First-principles data

| Formula | Space group | Method | Remark | Result |
|---|---|---|---|---|
| tetragonal VMoN | P4/nmm | r2SCAN | without LO-TO splitting | maximum zone-center phonon frequency (no LO-TO splitting) 612 cm^-1 |
| β-Cu2HgI4 | I-42m | PBEsol | - | maximum zone-centre vibrational frequency of the computational cell 149.7 cm^-1 |
| Be2Cd3SSe4 | Imm2 | PET-MAD-S 1.6 (machine-learned potential) | without LO-TO splitting | maximum zone-center phonon frequency (no LO-TO splitting) 503 cm^-1 |
| CsKZn2P2 | P-3m1 | vdW-DF | - | E_form -0.63 eV per atom |